Task: estimate the r2SCAN shifted to the HSE06 gap + SOC result for BiIMgO$_6$ (P312).
Answer: index of refraction at 589 nm for light polarized perpendicular to the c-axis 2.25 and n (E ∥ c, λ = 589 nm) 2.28

Q: What does r2SCAN+rVV10 shifted to the HSE06 gap give for AgO$_7$SbSe$_2$ (Cmcm)?
A: The refractive index along the a axis at 589 nm is 1.93, the index of refraction for b-polarized light (589 nm) is 2.10 and the n (E ∥ c, λ = 589 nm) is 2.09.